{"compound": "AgF6GaIn2", "space_group": "P-3m1", "method": "PET-MAD-S 1.6 (machine-learned potential)", "formation energy [eV/atom]": -2.10}
{"compound": "Cl2OZn2", "space_group": "P-3m1", "method": "rVV10", "remark": "doubtful", "hole mass (harmonic mean over directions) [m_e]": 1.067}
{"compound": "GeNiPd", "space_group": "P4/nmm", "system": "-1.5% equibiaxial strain in (110)", "method": "r2SCAN meta-GGA", "remark": "without LO-TO splitting", "highest zone-center phonon [cm-1]": 311}
{"compound": "Cu2Ir", "space_group": "Cmcm", "method": "r2SCAN meta-GGA", "density of states within about 0.2 eV of the Fermi level [states/eV per atom]": 0.835, "Drude plasma energy (mean over directions) [eV]": 4.010, "resistivity times mean free path, ρλ (mean over directions) [10⁻¹⁶ Ω m²]": 10.06}
{"compound": "OY6", "space_group": "P-31m", "system": "constrained to the Sc6O lattice", "method": "HSE06 hybrid DFT", "theoretical band gap [eV]": 0.00}
{"compound": "HfIr2Sc2", "space_group": "P-3m1", "system": "+2.25% [11-20] uniaxial strain", "method": "HSE06 hybrid DFT", "remark": "without LO-TO splitting", "highest zone-center phonon [cm-1]": 262}
{"compound": "CuLaYZn", "space_group": "F-43m", "method": "MS2", "volume [Å³/atom]": 23.2}
{"compound": "MgZn3O4", "space_group": "P-4m2", "system": "on the lattice of CdZn3O4", "method": "GGA-PBEsol", "remark": "without LO-TO splitting", "highest zone-center phonon [cm-1]": 545}